DFT results

C9H14O2 in P2_1
functional: r2SCAN+rVV10
effective mass of holes in the [10−1] direction: 2.8 mₑ
hole mass along the b-axis: 4.0 mₑ

ordered CsLaTe1.5S0.5 in P3m1
functional: r2SCAN+rVV10
mh* (ab plane): 0.67 mₑ

C14H14N4O3S in P2_1
functional: r2SCAN+rVV10
effective mass of holes in the [101] direction: 9.2 mₑ

AgCl3CsLi in Cmcm
functional: r2SCAN+rVV10
hole effective mass along [100]: 0.75 mₑ
c-axis hole mass mh,c: 1.4 mₑ

Cd2CuO8P2 in P-1
functional: r2SCAN meta-GGA
mh at 7° to [100]: 1.6 mₑ
hole mass along an axis tilted 5° from [01−1]: 16 mₑ

Na3O8TcY3 in R-3m
functional: r2SCAN meta-GGA
mh* (ab plane): 2.5 mₑ
c-axis hole mass mh,c: 6.5 mₑ

K2CaCdAs2 in P-4m2
functional: r2SCAN+rVV10
mh* (ab plane): 0.76 mₑ
c-axis hole mass mh,c: 30 mₑ

SrMg2BiSb in P3m1
functional: r2SCAN+rVV10
mh* (ab plane): 0.43 mₑ
c-axis hole mass mh,c: 0.61 mₑ